| Compound | Space group | System | Theory | Remark | Result |
|---|---|---|---|---|---|
| NbCoCu4 | F-43m, #216 | - | WC | - | electronic DOS in a window of about ±0.2 eV centered on the Fermi energy 0.418 states/eV per atom |
| Ba2Ni4In3Ga | P-4m2, #115 | - | GGA-PBEsol | doubtful | electronic DOS in a window of about ±0.2 eV centered on the Fermi energy 0.797 states/eV per atom |
| Ni3AgCuGa3 | Pmm2, #25 | 4 GPa | TASK | - | electronic DOS in a window of about ±0.2 eV centered on the Fermi energy 0.430 states/eV per atom |
| face-centered cubic Rh | - | (110) in-plane biaxial strain of -1% | LDA | - | electronic DOS in a window of about ±0.2 eV centered on the Fermi energy 1.293 states/eV per atom; avg. Fermi velocity v_F 6.171 10⁵ m/s |
| Ti3Se4Te2 | P-6m2, #187 | constrained to the Mo3Se4Te2 lattice | r2SCAN+D3(BJ) | - | electronic DOS in a window of about ±0.2 eV centered on the Fermi energy 0.575 states/eV per atom |
| SrMoPO2 | P4/mmm, #123 | 16 GPa | r²SCAN | - | electronic DOS in a window of about ±0.2 eV centered on the Fermi energy 0.277 states/eV per atom |
| In2AlAs2Sb | P-3m1 | on the lattice of In2AlP2Sb | LDA (VWN) | - | electronic DOS in a window of about ±0.2 eV centered on the Fermi energy 0.441 states/eV per atom |
| Zr2NbCo2 | Immm, #71 | - | GGA-PBEsol | - | electronic DOS in a window of about ±0.2 eV centered on the Fermi energy 0.912 states/eV per atom; shear modulus (VRH average) 44.41 GPa; Young's modulus (Voigt–Reuss–Hill average) 122.3 GPa; Voigt-Reuss-Hill Poisson ratio ν_VRH 0.377; v_L (polycrystal) 5.327 km s⁻¹; S-wave velocity of the polycrystalline material 2.364 km s⁻¹ |
| CaAuAg3 | I4mm, #107 | - | HSE12+SOC | - | electronic DOS in a window of about ±0.2 eV centered on the Fermi energy 0.298 states/eV per atom |
| Sr3BiO6 | R-3, #148 | [0001] axis strained uniaxially by +0.5% | OFR2 | doubtful: the average over energy may be far from the value at the Fermi level itself, and can even change the other way | electronic DOS in a window of about ±0.2 eV centered on the Fermi energy 1.208 states/eV per atom |
| MgCuZn2O4 | I-42m, #121 | - | GGA-PBEsol | - | electronic DOS in a window of about ±0.2 eV centered on the Fermi energy 0.636 states/eV per atom; degree of spin polarisation around E_F -95.32 %; maximum site-projected spin moment 0.560 μB |
| Hf5Os4Co | P4/mmm, #123 | (001) in-plane biaxial strain of -1.5% | r²SCAN | doubtful | electronic DOS in a window of about ±0.2 eV centered on the Fermi energy 0.393 states/eV per atom |